Simulation summary

At the DFT (r2SCAN) level, K$_2$O$_4$SrTi (Pmn2$_1$) shows a Sr quadrupolar coupling magnitude of 26.1 MHz, a maximum strontium nuclear quadrupole resonance (NQR) frequency of 4.32 MHz, an EFG V$_{zz}$ (Ti) of 2.00 ×10²¹ V/m², an asymmetry parameter η of the Ti EFG tensor of 0.61, a Ti quadrupolar coupling magnitude of 11.9 MHz and a maximum titanium nuclear quadrupole resonance (NQR) frequency of 2.46 MHz. At the r2SCAN+U level, CrO$_8$SbSc$_2$ (Cmmm) shows a Cr quadrupolar coupling magnitude of 4.42 MHz, a maximum chromium nuclear quadrupole resonance (NQR) frequency of 2.47 MHz, an EFG V$_{zz}$ (Sb) of 10.6 ×10²¹ V/m², an asymmetry parameter η of the Sb EFG tensor of 0.55, a Sb quadrupolar coupling magnitude of 139 MHz and a maximum antimony nuclear quadrupole resonance (NQR) frequency of 39.7 MHz. At the r2SCAN+rVV10 level, Na2CaCeBr8 (No. 10) shows a Ca quadrupolar coupling magnitude of 3.63 MHz and a maximum calcium nuclear quadrupole resonance (NQR) frequency of 0.771 MHz. At the DFT (r2SCAN) level, CuNb$_3$Pd$_2$ (P4/mmm) shows a Cu quadrupolar coupling magnitude of 14.1 MHz and a maximum copper nuclear quadrupole resonance (NQR) frequency of 7.06 MHz. At the r2SCAN+U level, Ni$_2$O$_6$ScTa (R3) shows a Ta quadrupolar coupling magnitude of 593 MHz and a maximum tantalum nuclear quadrupole resonance (NQR) frequency of 127 MHz. According to DFT (r2SCAN), Na3Sc3RuO8 (R-3m) has a Sc quadrupolar coupling magnitude of 18.0 MHz, a maximum scandium nuclear quadrupole resonance (NQR) frequency of 3.83 MHz, an EFG V$_{zz}$ (Ru) of 17.3 ×10²¹ V/m², an asymmetry parameter η of the Ru EFG tensor of 0.85, a Ru quadrupolar coupling magnitude of 193 MHz and a maximum ruthenium nuclear quadrupole resonance (NQR) frequency of 52.3 MHz. At the DFT (r2SCAN) level, EuNi$_2$PSi (I4mm) shows a Ni quadrupolar coupling magnitude of 4.19 MHz, a maximum nickel nuclear quadrupole resonance (NQR) frequency of 2.09 MHz, an EFG V$_{zz}$ (Si) of 3.67 ×10²¹ V/m², an asymmetry parameter η of the Si EFG tensor of 0.01, an EFG V$_{zz}$ (P) of 5.09 ×10²¹ V/m² and an asymmetry parameter η of the P EFG tensor of 0.01. According to r2SCAN+U, MnO$_6$Pr$_2$Zn (C2/m) has a Mn quadrupolar coupling magnitude of 4.53 MHz and a maximum manganese nuclear quadrupole resonance (NQR) frequency of 1.27 MHz. At the r2SCAN+rVV10 level, C12H13NO3RuSi (P-1) shows a Ru quadrupolar coupling magnitude of 196 MHz, a maximum ruthenium nuclear quadrupole resonance (NQR) frequency of 56.8 MHz, an EFG V$_{zz}$ (Si) of 2.71 ×10²¹ V/m² and an asymmetry parameter η of the Si EFG tensor of 0.47. At the DFT (r2SCAN) level, Ge$_6$Ni$_7$Zr$_4$ (Im$\bar{3}$m) shows a Ge quadrupolar coupling magnitude of 35.9 MHz and a maximum germanium nuclear quadrupole resonance (NQR) frequency of 5.99 MHz. According to r2SCAN+rVV10, BrCl (Cmcm) has a Cl quadrupolar coupling magnitude of 51.3 MHz and a maximum chlorine nuclear quadrupole resonance (NQR) frequency of 27.0 MHz. According to DFT (r2SCAN), Ge$_2$LaMgRu$_2$ (P4mm) has a Mg quadrupolar coupling magnitude of 1.51 MHz, a maximum magnesium nuclear quadrupole resonance (NQR) frequency of 0.453 MHz, an EFG V$_{zz}$ (Ru) of 4.85 ×10²¹ V/m², an asymmetry parameter η of the Ru EFG tensor of 0.29, a Ru quadrupolar coupling magnitude of 53.9 MHz and a maximum ruthenium nuclear quadrupole resonance (NQR) frequency of 15.9 MHz. According to r2SCAN+rVV10, Ag$_3$FrS$_2$ (P$\bar{3}$m1) has a S quadrupolar coupling magnitude of 6.87 MHz and a maximum sulfur nuclear quadrupole resonance (NQR) frequency of 3.43 MHz. At the DFT (r2SCAN) level, anti-CdI2-type OTi$_2$ (P$\bar{3}$m1) shows an O quadrupolar coupling magnitude of 0.581 MHz and a maximum oxygen nuclear quadrupole resonance (NQR) frequency of 0.174 MHz. At the DFT (r2SCAN) level, CaAsN (P21/m) shows an As quadrupolar coupling magnitude of 110 MHz, a maximum arsenic nuclear quadrupole resonance (NQR) frequency of 56.4 MHz, an EFG V$_{zz}$ (N) of 6.41 ×10²¹ V/m², an asymmetry parameter η of the N EFG tensor of 0.02, a N quadrupolar coupling magnitude of 3.17 MHz and a maximum nitrogen nuclear quadrupole resonance (NQR) frequency of 2.39 MHz. At the r2SCAN+rVV10 level, C12H6KN4O2S (P21/m) shows an O quadrupolar coupling magnitude of 7.58 MHz, a maximum oxygen nuclear quadrupole resonance (NQR) frequency of 2.27 MHz, an EFG V$_{zz}$ (S) of 3.54 ×10²¹ V/m², an asymmetry parameter η of the S EFG tensor of 0.75, a S quadrupolar coupling magnitude of 5.94 MHz and a maximum sulfur nuclear quadrupole resonance (NQR) frequency of 3.24 MHz. At the r2SCAN+rVV10 level, Br$_8$CaNa$_3$Rb$_3$ (R$\bar{3}$m) shows a Na quadrupolar coupling magnitude of 0.450 MHz, a maximum sodium nuclear quadrupole resonance (NQR) frequency of 0.227 MHz, an EFG V$_{zz}$ (Ca) of 0.54 ×10²¹ V/m², an asymmetry parameter η of the Ca EFG tensor of 0.00, a Ca quadrupolar coupling magnitude of 0.528 MHz and a maximum calcium nuclear quadrupole resonance (NQR) frequency of 0.113 MHz. According to r2SCAN+rVV10, Ba$_2$InScTe$_5$ (Cmc2$_1$) has an In quadrupolar coupling magnitude of 161 MHz and a maximum indium nuclear quadrupole resonance (NQR) frequency of 25.2 MHz. At the DFT (r2SCAN) level, Ge$_3$PdY$_2$ (P6/mmm) shows a Ge quadrupolar coupling magnitude of 31.7 MHz and a maximum germanium nuclear quadrupole resonance (NQR) frequency of 5.26 MHz. According to DFT (r2SCAN), Y2Fe2B2C (C2/m) has a B quadrupolar coupling magnitude of 1.09 MHz, a maximum boron nuclear quadrupole resonance (NQR) frequency of 0.624 MHz, an EFG V$_{zz}$ (C) of -2.17 ×10²¹ V/m² and an asymmetry parameter η of the C EFG tensor of 0.45. At the r2SCAN+U level, Br$_5$KLiNp (C2/c) shows a Li quadrupolar coupling magnitude of 0.022 MHz and a maximum lithium nuclear quadrupole resonance (NQR) frequency of 0.011 MHz. At the DFT (r2SCAN) level, RhWZn (P4/nmm) shows a Zn quadrupolar coupling magnitude of 3.64 MHz and a maximum zinc nuclear quadrupole resonance (NQR) frequency of 1.09 MHz. According to DFT (r2SCAN), BiS$_2$Zr (R$\bar{3}$m) has a Zr quadrupolar coupling magnitude of 18.2 MHz, a maximum zirconium nuclear quadrupole resonance (NQR) frequency of 5.45 MHz, an EFG V$_{zz}$ (S) of 5.41 ×10²¹ V/m², an asymmetry parameter η of the S EFG tensor of 0.00, a S quadrupolar coupling magnitude of 9.08 MHz and a maximum sulfur nuclear quadrupole resonance (NQR) frequency of 4.54 MHz. According to DFT (r2SCAN), AuCa$_2$Ni$_2$ (Immm) has a Ni quadrupolar coupling magnitude of 8.21 MHz and a maximum nickel nuclear quadrupole resonance (NQR) frequency of 4.14 MHz.